Simulation summary

Formula, Symmetry, Functional, Remark, Formation energy per atom [eV/atom]
orthorhombic Rb3NbS2Te2, Fmm2, MS1, -, -1.10
tetragonal LaPtAuAl2, P4/nmm, LDA, doubtful: it includes the strain energy of another functional's geometry, -0.95
tetragonal ordered Ba0.25Sr0.75InP, I4mm, r2SCAN, -, -0.86
monoclinic ordered Na0.75Li0.25HSe, P2, LDA, doubtful: it includes the strain energy of another functional's geometry, -0.61